tetragonal In2LiNaTe4 (space group I422) | r2SCAN meta-GGA (remark: doubtful: it includes the strain energy of another functional's geometry) | E_mix (ref. NaInTe2 and LiInTe2, both I4/mcm): 1.317 meV per atom